Computed values

At the vdW-DF-C09 level, RuNiSi (ruthenium nickel silicide) (space group Pnma) shows a formation energy of -0.54 eV per atom.

According to DFT (r2SCAN), Sc2AlSi2 (space group P4/mbm) has a volume of 17.3 Å³ per atom.

According to PET-OMAD-S (machine-learned potential), the Zr-Ag-Al compound ZrAgAl (space group P-62m) has a volume of 18.3 Å³ per atom.

According to DFT (PBEsol), a (100)-oriented surface of Np-Al compound NpAl4 (space group Imma) (6.6 Å thick film) (remark: not the ground state) has a largest spin moment on one atom of 3.735 μB.

At the DFT (r2SCAN) level, Mg2NiO3 (magnesium nickel oxide) (space group P-3m1) shows a magnetic moment of 0.33 μB per atom.

At the hybrid DFT (HSE06) level, a (11-20)-oriented surface of PdPt2NiGe2 (palladium platinum nickel germanide) (space group P3m1) (8.0 Å thick film) shows a work function of 4.82 eV.

According to DFT (PBEsol), the (11-20) surface of SrCaRhGa (space group R3m) (10.6 Å film) has a surface energy of 0.80 J/m².

At the DFT (PBEsol) level, a V_Al^{0} center (5-fold site) in Ca-Pt-Au-Al compound CaPtAuAl2 (space group P4/nmm) (30-atom host supercell, chemical potentials taken from the elemental phases) shows a formation energy of 1.54 eV.

At the OFR2 level, Ag3Au3Sn4Sb4 (silver gold tin antimonide) (space group P-1) shows a formation energy of -0.01 eV per atom.

According to rVV10, Ga substituting for Hg in MgHg2S3 (space group Imm2) (1 in 10) (remark: doubtful: it includes the strain energy of another functional's geometry) has a substitution energy of -0.94 eV.

According to r2SCAN+rVV10, a Ga_Al center in Fe-Cu-Al compound FeCu2Al4 (space group I4/mmm) (1 in every 20 substituted) has a density of states within about 0.4 eV of the Fermi level of 0.453 states/eV per atom.

According to DFT (PBEsol), an Ag_Ru center in La-Ru-Co compound La2RuCo3 (space group P63/mmc) (1 in every 6 substituted) has a substitution energy of 0.55 eV.